Computed values

The (110) surface of RhAl3 (space group P4/mmm) (4.0 Å film) was studied in DFT (LDA), where its work function equals 4.6 eV.
Within DFT-PBEsol, orthorhombic palladium monogermanide(0 1 0) surface (3.6 Å thick film) is found to have a surface energy of 1.2 J/m².